trirutile LiFe2F6 (P4_2nm) by r2SCAN+U => phonon mean free path at 50% cumulative lattice thermal conductivity at 300 K (BTE, r2SCAN+U) 11.8 nm, r2SCAN+U BTE 4ph share of heat-carrying phonon scattering at T = 300 K 8.8 %
Ag2PbS3 (P2_1/c) by r²SCAN => formation enthalpy -0.13 eV atom⁻¹